Computed values

Mg5NiIn [#123] by DFT (r2SCAN) => DOS near EF (about ±0.2 eV) 0.376 states/eV per atom
AlB4N3P2 [#160] by GFN1-xTB (tight binding) => atomic volume 9.5 Å³/atom
Pd2AuNiSn4 [#164] by DFT (LDA) (remark: doubtful: it includes the strain energy of another functional's geometry) => E_form -0.40 eV per atom
Pd2AuAgSn4 [#164], +1% strain applied along the [0001] axis by HSE12 => DOS near EF (about ±0.2 eV) 0.274 states/eV per atom, uniaxial stress (+ tensile, − compressive) 1.190 GPa
NiPbCl6 [#148] by DFT-PBEsol => atomic volume 23.2 Å³/atom
In2GaAlS4 [#82] by DFT-PBEsol => atomic volume 23.5 Å³/atom
In2Sb4N3P3 [#156] by hybrid DFT (HSE06) (remark: doubtful: it includes the strain energy of another functional's geometry) => E_form 0.45 eV per atom
Ta2Co5NiAl4 [I4/mmm] by r2SCAN+rVV10 => DOS near EF (about ±0.4 eV) 0.522 states/eV per atom
TiPd2Ag4 [#12], -1% strain applied along the [010] axis by DFT (r2SCAN) => unit-cell edge length a 9.602 Å, b-axis length 3.689 Å, lattice parameter c 6.501 Å, mass per unit volume 10.05 g/cm3, mean nearest-neighbour distance 2.711 Å, distance from palladium to the closest atom in its first coordination shell 2.642 Å
Hg2SSe [#160], R3m ordering, 38% unlike pairs by Stillinger-Weber (force field) => atomic volume 26.6 Å³/atom
CS14 [#166], at 1.5 gigapascals by mBEEF => computed smallest direct gap 2.897 eV
MoCu8 [#139] by PET-OMat-S (machine-learned potential) => atomic volume 12.4 Å³/atom
GeC [R3m], on the lattice of SiC by hybrid DFT (HSE06) => computed bandgap 2.94 eV
Ag2MnTeO6 [#146] by SevenNet-0+D3(BJ) (machine-learned potential) (remark: without LO-TO splitting) => ω_max(Γ) 569 cm⁻¹
TiTaRe3 [#42], at 10 gigapascals by MVS => DOS near EF (about ±0.2 eV) 0.495 states/eV per atom
GaB2As3 [#186], -0.5% biaxial strain parallel to (0001) by DFT-PBEsol => atomic volume 16.2 Å³/atom